Crystal; Symmetry; Case; Functional; Remark; Enthalpy difference with respect to the P4mm structure [meV per atom]
InCuO2; Pna21; at 8 GPa; r²SCAN+D4; doubtful: it includes the strain energy of another functional's geometry; -142.8
ScCoO3; Pnma; at 3 GPa; DFT-PBEsol; -; -444.5